DFT results

Formula, Theory, Remark, Single-path rate of adatom descent at the step via the hopping mechanism at 25 °C [s⁻¹], Single-path rate of adatom descent at the step via the hopping mechanism at 100 °C [s⁻¹], Single-path rate of adatom descent at the step via the hopping mechanism at 250 °C [s⁻¹], Single-path rate of adatom descent at the step via the hopping mechanism at 400 °C [s⁻¹]
single Co adatom at a close-packed step of Au(100), transition-state theory on RPBE with r2SCAN+rVV10's prefactor, the same calculation in r2SCAN+rVV10 missed its lab check on barriers, 0.00051, 0.81, 3700, 390000